DFT results

An In atom (neighbours O at 2.11, 2.12, 2.18 and 2.47 Å; H at 1.76 Å; nearest metal Zn at 3.30 Å; 1.76 Å from the defect) at an O vacancy holding two H (charge 0; as two H on metals; the missing O was bonded to 1 In, 1 Ga and 2 Zn; nearest metals Ga at 1.9 Å, Zn at 2.2 Å, In at 2.4 Å, Zn at 2.5 Å and Ga at 3.5 Å) in a-InGaZnO$_4$ obtained at a quenching rate of 3 K ps⁻¹ was studied in LAK ΔSCF on r²SCAN geometries (remark: not checked against measurements; a learned potential made the glass), where its In 3d XPS binding energy shift vs. the mean over In atoms in the defect-free film equals -0.04 eV.